Computed values

We ran transition-state theory on r2SCAN+rVV10 on the reaction Si-C + HCl → Si-Cl + H-C of one molecule with one Si-C bond in amorphous SiCN:H dielectric whose H atomic fraction is 39% (represented by Si36N22C28H54) (at one 1.89 Å bond picked for a low transition state and for a low product, with the attacked Si bonded to 1 H, 1 N and 2 C, and the leaving C to 1 H and 3 Si at angles of 90°, 110° and 146° to the bond) (remark: not checked against measurements; the glass is a bond-switching model; the highest of 2 saddles; no tunnelling or back reaction) and found that its log10 of the pre-exponential factor in s⁻¹ at 25 °C, including the zero-point contribution is 11.2, its log10 of the reaction rate constant k in s⁻¹ at 400 °C, starting from the molecular precursor state beside the bond is 5.5, its log10 of the number of reactions per bond per second at 400 °C when equilibrated with the gas at 1 bar is 2.1, its log10 of the pre-exponential factor in s⁻¹ at 400 °C, including the zero-point contribution is 11.7, its log10 of the reaction rate constant k in s⁻¹ at 900 °C, starting from the molecular precursor state beside the bond is 8.3 and its log10 of the number of reactions per bond per second at 900 °C when equilibrated with the gas at 1 bar is 3.7.
When the gas-phase reaction Hf(OEt)4 → Hf(OEt)3 + OEt is calculated with a collision-limit estimate on CCSD(T)//PBE0-D3(BJ) (remark: not checked against measurements), the upper limit of log10 k∞ (k∞ in s⁻¹) at 200 °C is -35.3, the upper limit of log10 k∞ (k∞ in s⁻¹) at 300 °C is -25.6 and the upper limit of log10 k∞ (k∞ in s⁻¹) at 400 °C is -18.8.
When a C atom (in C14H17Ru; bonded to 2 H and 2 C; one of 2 alike) of the adsorbed product of the step Ru(EtCp)2 → C14H17Ru* + H* (Ru(EtCp)2 dissociates at a C-H bond of an ethyl's CH3) on clean Ru(0001) (adsorption density 0.99 nm⁻²) is calculated with r2SCAN on r2SCAN+rVV10 geometries (remark: the product may have lower forms; the hole is probably overscreened in this small cell; a charge-transfer final state, so the main line may lie higher), the Bader charge on core-ionised C, counting the hole's positive charge is -1.08 e and the adsorbate's uptake of Bader electrons in response to core ionisation (overstates the charge transfer) is 0.64.
We ran LAK + Boltzmann transport with a constant mean free path on anti-NiAs-type RhB (at the r2SCAN equilibrium geometry) (remark: the same calculation in r2SCAN missed its lab check; a component's sign depends on the scattering that is assumed) and found that its low-field Hall coefficient R0 for H ∥ a at T = 295 K is 1.46 ×10⁻¹⁰ m³/C, its weak-field ordinary Hall constant at 295 K for a c-axis field (positive if hole-like) is 0.508 ×10⁻¹⁰ m³/C and its directional mean of the ordinary Hall coefficient for ωcτ ≪ 1 at 295 K (RH < 0 for electrons) is 1.14 ×10⁻¹⁰ m³/C.
We ran HSE06 on wz-AlN:Ca,Ta with 4.17% Ca and 2.08% Ta as percentages of all cation sites (cell and ions relaxed to zero stress, single Al45Ca2TaN48 SQS cell) (remark: not checked against measurements) and found that its lattice constant a is 3.142 angstrom and its c is 5.001 angstrom.
We ran r2SCAN on an In atom (bonded to 6 O; 2.72 Å from the defect) at an O vacancy holding two H (charge +2; as one H on metal and a hydroxyl; the missing O was bonded to 2 In and 1 Ga; nearest metals Ga at 1.8 Å, In at 2.3 Å, In at 2.4 Å, Ga at 3.2 Å and In at 3.4 Å) in InGaZnO4 (amorphous, low density, 5.24 g/cm³) (remark: such values missed their lab check, which had only other elements; a learned potential made the glass) and found that its indium-115 quadrupolar coupling C_Q is -270 MHz and its asymmetry parameter η of the electric field gradient tensor is 0.48.
We ran r2SCAN+rVV10 on a shorted capacitor of polar (Pca21) Hf0.5Zr0.5O2 (001) between TiN(110) electrodes (8 cation planes thick, ordered alloy, rock-salt TiN strained to fit the film, abrupt single-domain model, polarization counted from cubic fluorite, planes counted from the interface that the polarization points away from) (remark: not checked against measurements) and found that its layer-projected DOS at the Fermi energy, cation layer 7 is 0.010 per eV per cation and its layer-projected DOS at the Fermi energy, cation layer 8 is 0.15 per eV per cation.
When O(ads) on Mo(110) with an existing CH2CHCH2 coverage of 2.7 nm⁻² (slab area 1.12 × 10⁻¹⁴ cm² per cell) is calculated with optB88-vdW//rev-vdW-DF2 (remark: the same calculation in rev-vdW-DF2 missed its lab check on clean surfaces), the E_f (vs. H2O(g), H2(g)) is -1.95 eV and the ΔE_ads relative to the clean surface (positive = weaker adsorption) is -0.03 eV.
When an H atom (neighbours Ga at 1.60 Å (which has 3 O), Zn at 1.84 Å (3 O); nearest O at 2.58 and 2.60 Å) at an O vacancy holding one H (charge +1; as H on metal; the missing O was bonded to 2 Ga and 2 Zn; nearest metals Ga at 1.9 Å, Zn at 2.0 Å, Zn at 2.3 Å, Ga at 2.4 Å and Ga at 3.2 Å) in non-crystalline Ga-Zn oxide of metal composition Ga:Zn = 5:1 is calculated with HSE06 on r2SCAN geometries (remark: such values missed their lab check, which had only other elements; a learned potential made the glass), the C_Q (e²qQ/h) of ²H is 0.089 MHz and the asymmetry parameter η of the electric field gradient tensor is 0.03.
When a 6-atom Mo cluster on bare RuAl(110) (unreacted with the surface) is calculated with r2SCAN+rVV10 (remark: this method missed its lab check; the slab's magnetism may be an artefact), the energy of the heaped or upright form less the flat-lying form is 0.76 eV.
We ran r2SCAN + Boltzmann transport with a constant mean free path on CaZn2 [P63/mmc, #194] (at the r2SCAN equilibrium geometry) (remark: not checked against measurements) and found that its [ρ(B) − ρ(0)]/ρ(0) (orbital, B ⊥ J, mean of three axes, Bλ = 100 T nm) is 2.5 %, its [ρ(B) − ρ(0)]/ρ(0) (orbital, B ⊥ J, mean of three axes, Bλ = 1000 T nm) is 54 %, its longitudinal orbital MR ratio [ρ(B) − ρ(0)]/ρ(0) at Bℓ = 100 T nm, three-axis mean is 1.0 % and its longitudinal orbital MR ratio [ρ(B) − ρ(0)]/ρ(0) at Bℓ = 1000 T nm, three-axis mean is 15 %.
When the reaction SiI3OC(CH3)(CHC(CH3)(O))* → SiI2OC(CH3)(CHC(CH3)(O))* + I* on Si-terminated CoSi2(111) is calculated with harmonic transition-state theory on r2SCAN+rVV10//rev-vdW-DF2 (remark: the same calculation in rev-vdW-DF2 missed its lab check on barriers), the log10 of the reverse rate coefficient in s⁻¹ per surface site at 300 °C, for unit coverages of the reacting species is -7.1 and the reactive sticking coefficient at 300 °C (log10) is 0.0.
We ran r2SCAN-D4//ωB97X-D3(BJ) on the gas-phase protolysis TiCl4 + (CH3)2NNH2 → Ti(CH3N(CH3)NH)Cl3 + HCl (remark: the same calculation in ωB97M-V missed its lab check on activation energies) and found that its enthalpy of the singlet transition state relative to the separated reactants at 298 K is 1.6 kJ mol⁻¹.
We ran PBEsol + Landauer transport on the Σ49 (853)[-111] symmetric tilt grain boundary in bcc W (remark: the same calculation in r2SCAN missed its lab check) and found that its specific resistance is 1.17 fΩ m², its mean electron reflection probability is 51.7 % and its Landauer–Büttiker conductance per unit area is 0.4430 ×10¹⁵ S/m².
When a single gas-phase pair of neutral Ni and La atoms (lowest-energy state found, classical scattering from the repulsive branch, as a function of c.m. collision energy) is calculated with scalar-relativistic LDA (remark: not checked against measurements), the momentum-transport cross section for collisions at 100 eV is 3.99 Å², the momentum-transport cross section for collisions at 300 eV is 2.67 Å², the momentum-transport cross section for collisions at 1000 eV is 1.55 Å² and the momentum-transport cross section for collisions at 3000 eV is 0.827 Å².
When Bi on Si's site at the coherent twin boundary on (111) in SiC [F-43m] (a rotation twin, charge +1) is calculated with PBEsol on r2SCAN geometries (remark: not checked against measurements), the dopant segregation energy at the site closest to the fault plane, taken from the side of the polar fault with the lower dopant energy, negative values meaning segregation is favored is 0.065 eV and the dopant segregation energy at the most favorable site near the fault, taken from the side of the polar fault with the lower dopant energy, negative values meaning segregation is favored is 0.003 eV.